Task: estimate the r2SCAN result for Pd9Ag2Au (P4/mmm, #123).
Answer: Pd 4d PDOS at E_F (states/eV/Pd atom) 1.33, Ag 4d PDOS at E_F (states/eV/Ag atom) 0.069 and Au 5d PDOS at E_F (states/eV/Au atom) 0.16

Q: What does r2SCAN give for HfZr2Ir2In3 (Amm2, #38)?
A: The Hf 5d PDOS at E_F (states/eV/Hf atom) is 0.30, the Zr 4d PDOS at E_F (states/eV/Zr atom) is 0.37, the Ir 5d PDOS at E_F (states/eV/Ir atom) is 0.38, the In 5s PDOS at E_F (states/eV/In atom) is 0.021 and the In 5p PDOS at E_F (states/eV/In atom) is 0.16.

Task: estimate the r2SCAN result for VCoP (P21/m, #11).
Answer: V 3d PDOS at E_F (states/eV/V atom) 0.20, Co 3d PDOS at E_F (states/eV/Co atom) 0.13 and P 3p PDOS at E_F (states/eV/P atom) 0.019

Task: estimate the r2SCAN result for SrIrGaSn (R3m, #160).
Answer: Sr 4d PDOS at E_F (states/eV/Sr atom) 0.54, Ir 5d PDOS at E_F (states/eV/Ir atom) 0.60, Ga 4s PDOS at E_F (states/eV/Ga atom) 0.064, Ga 4p PDOS at E_F (states/eV/Ga atom) 0.48, Sn 5s PDOS at E_F (states/eV/Sn atom) 0.022 and Sn 5p PDOS at E_F (states/eV/Sn atom) 0.62

Q: What does r2SCAN give for Ce2Ir5B4 (Fmmm, #69)?
A: The Ce 5d PDOS at E_F (states/eV/Ce atom) is 0.42, the Ce 4f PDOS at E_F (states/eV/Ce atom) is 1.67, the Ir 5d PDOS at E_F (states/eV/Ir atom) is 0.15 and the B 2p PDOS at E_F (states/eV/B atom) is 0.095.

Q: What does r2SCAN give for Sc5Ir4Pt (P4/mmm, #123)?
A: The Sc 3d PDOS at E_F (states/eV/Sc atom) is 0.19, the Ir 5d PDOS at E_F (states/eV/Ir atom) is 0.20 and the Pt 5d PDOS at E_F (states/eV/Pt atom) is 0.26.

Q: What does r2SCAN give for SrLa2MgCo (P4/mmm, #123)?
A: The Sr 4d PDOS at E_F (states/eV/Sr atom) is 0.58, the La 5d PDOS at E_F (states/eV/La atom) is 0.82, the La 4f PDOS at E_F (states/eV/La atom) is 0.066 and the Co 3d PDOS at E_F (states/eV/Co atom) is 0.43.

Task: estimate the r2SCAN result for TiVN2 (P4/mmm, #123).
Answer: Ti 3d PDOS at E_F (states/eV/Ti atom) 0.32, V 3d PDOS at E_F (states/eV/V atom) 0.81 and N 2p PDOS at E_F (states/eV/N atom) 0.095

Task: estimate the r2SCAN+U result for Sr3Fe2VO9 (P-3m1, #164).
Answer: Sr 4d PDOS at E_F (states/eV/Sr atom) 0.001, Fe 3d PDOS at E_F (states/eV/Fe atom) 0.14, V 3d PDOS at E_F (states/eV/V atom) 0.037 and O 2p PDOS at E_F (states/eV/O atom) 0.092

Q: What does r2SCAN give for La3In4Ga2 (C2/m, #12)?
A: The La 5d PDOS at E_F (states/eV/La atom) is 0.97, the La 4f PDOS at E_F (states/eV/La atom) is 0.064, the In 5s PDOS at E_F (states/eV/In atom) is 0.013, the In 5p PDOS at E_F (states/eV/In atom) is 0.24, the Ga 4s PDOS at E_F (states/eV/Ga atom) is 0.011 and the Ga 4p PDOS at E_F (states/eV/Ga atom) is 0.20.

Q: What does r2SCAN give for Mg3Pd3Ga2 (Cmcm, #63)?
A: The Pd 4d PDOS at E_F (states/eV/Pd atom) is 0.16, the Ga 4s PDOS at E_F (states/eV/Ga atom) is 0.087 and the Ga 4p PDOS at E_F (states/eV/Ga atom) is 0.51.

Task: estimate the r2SCAN result for Ba2InAl7 (P-4m2, #115).
Answer: Ba 5d PDOS at E_F (states/eV/Ba atom) 0.19, In 5s PDOS at E_F (states/eV/In atom) 0.068, In 5p PDOS at E_F (states/eV/In atom) 0.14 and Al 3p PDOS at E_F (states/eV/Al atom) 0.18

Q: What does r2SCAN give for La2RuSi3 (Fmmm)?
A: The La 5d PDOS at E_F (states/eV/La atom) is 0.64, the La 4f PDOS at E_F (states/eV/La atom) is 0.094, the Ru 4d PDOS at E_F (states/eV/Ru atom) is 1.17 and the Si 3p PDOS at E_F (states/eV/Si atom) is 0.43.

Task: estimate the r2SCAN result for TiNi5Si (P4/mmm, #123).
Answer: Ti 3d PDOS at E_F (states/eV/Ti atom) 0.13, Ni 3d PDOS at E_F (states/eV/Ni atom) 0.14 and Si 3p PDOS at E_F (states/eV/Si atom) 0.22

Q: What does r2SCAN give for V2CoIr2CuAl2 (P-4m2, #115)?
A: The V 3d PDOS at E_F (states/eV/V atom) is 0.68, the Co 3d PDOS at E_F (states/eV/Co atom) is 0.21, the Ir 5d PDOS at E_F (states/eV/Ir atom) is 0.11, the Cu 3d PDOS at E_F (states/eV/Cu atom) is 0.14 and the Al 3p PDOS at E_F (states/eV/Al atom) is 0.089.

Q: What does r2SCAN give for Cu3S2 (Cm, #8)?
A: The Cu 3d PDOS at E_F (states/eV/Cu atom) is 0.40 and the S 3p PDOS at E_F (states/eV/S atom) is 0.56.

Task: estimate the r2SCAN result for ScTaPd14 (P4/mmm, #123).
Answer: Sc 3d PDOS at E_F (states/eV/Sc atom) 0.35, Ta 5d PDOS at E_F (states/eV/Ta atom) 0.66 and Pd 4d PDOS at E_F (states/eV/Pd atom) 0.78

Task: estimate the r2SCAN result for Ba2Pd3Sn (R-3m).
Answer: Ba 5d PDOS at E_F (states/eV/Ba atom) 0.86, Pd 4d PDOS at E_F (states/eV/Pd atom) 0.39, Sn 5s PDOS at E_F (states/eV/Sn atom) 0.15 and Sn 5p PDOS at E_F (states/eV/Sn atom) 0.48

Q: What does r2SCAN+rVV10 give for Tl3Se2S (Immm, #71)?
A: The Tl 6s PDOS at E_F (states/eV/Tl atom) is 0.24, the Tl 6p PDOS at E_F (states/eV/Tl atom) is 0.087, the Se 4p PDOS at E_F (states/eV/Se atom) is 0.42 and the S 3p PDOS at E_F (states/eV/S atom) is 0.35.

Task: estimate the r2SCAN+U result for Sr2CoScO6 (C2/m, #12).
Answer: Sr 4d PDOS at E_F (states/eV/Sr atom) 0.026, Co 3d PDOS at E_F (states/eV/Co atom) 0.18, Sc 3d PDOS at E_F (states/eV/Sc atom) 0.007 and O 2p PDOS at E_F (states/eV/O atom) 0.43

Q: What does r2SCAN give for VNi6Al3 (P21/m, #11)?
A: The V 3d PDOS at E_F (states/eV/V atom) is 1.11, the Ni 3d PDOS at E_F (states/eV/Ni atom) is 0.55 and the Al 3p PDOS at E_F (states/eV/Al atom) is 0.25.

Q: What does r2SCAN+rVV10 give for Sr2In2Bi2P (C2/m, #12)?
A: The Sr 4d PDOS at E_F (states/eV/Sr atom) is 0.13, the In 5s PDOS at E_F (states/eV/In atom) is 0.072, the In 5p PDOS at E_F (states/eV/In atom) is 0.22, the Bi 6s PDOS at E_F (states/eV/Bi atom) is 0.035, the Bi 6p PDOS at E_F (states/eV/Bi atom) is 0.39 and the P 3p PDOS at E_F (states/eV/P atom) is 0.099.

Q: What does r2SCAN give for SrAcGa3 (Cmcm, #63)?
A: The Sr 4d PDOS at E_F (states/eV/Sr atom) is 0.51, the Ac 6d PDOS at E_F (states/eV/Ac atom) is 0.85, the Ac 5f PDOS at E_F (states/eV/Ac atom) is 0.076, the Ga 4s PDOS at E_F (states/eV/Ga atom) is 0.010 and the Ga 4p PDOS at E_F (states/eV/Ga atom) is 0.38.

Q: What does r2SCAN give for MoAl3 (Immm, #71)?
A: The Mo 4d PDOS at E_F (states/eV/Mo atom) is 0.68 and the Al 3p PDOS at E_F (states/eV/Al atom) is 0.15.